| formula | space group | system | method | result |
|---|---|---|---|---|
| MnHgTe2 | R-3m | (11-20) surface, 7.6 Å film | r2SCAN meta-GGA | average DOS within approximately ±0.2 eV of the Fermi level 0.358 states/eV per atom; spin polarization ratio near the Fermi energy 45.64 %; maximum atom-resolved spin moment 3.907 μB |
| In5Te2SeS2 | C2/m | neutral Se-on-Te antisite, 30-atom cell, from the pure elements | r2SCAN meta-GGA | E_f -0.4 eV |
| NaAg3ZrSe4 | P-43m | - | GAM | average volume per atom 31 Å³ per atom |
| Zr8In4Al3Ga | No. 139 | - | DFT (PBEsol) | average DOS within approximately ±0.4 eV of the Fermi level 0.638 states/eV per atom; mixing enthalpy with respect to P4/mmm Zr2InAl and P4/mmm Zr2InGa 1.831 meV atom⁻¹ |
| BaSnS3 (010) surface | No. 62 | 3.9 Å thick | HSEsol | calculated direct band gap 3.810 eV |
| Pd8Cd5Au3Bi2 | No. 8 | - | DFT (PBEsol) | average distance from Au to its 12 nearest neighbors 2.907 angstrom; average distance from Cd to its 12 nearest neighbors 2.906 angstrom |
| LaYO2Te | I4mm | - | HSE06 hybrid DFT | lattice parameter along the a axis 4.011 angstrom; c-axis lattice parameter 12.84 angstrom; density ρ 6.228 g/cm^3; average nearest-neighbour interatomic distance 2.524 angstrom; average distance from Y to its 4 nearest neighbors 2.251 angstrom |
| V2Mo3Cr4 | P-3m1 | (10-10) surface, 3.6 Å film | r2SCAN meta-GGA | calculated energy band gap 0.0 eV |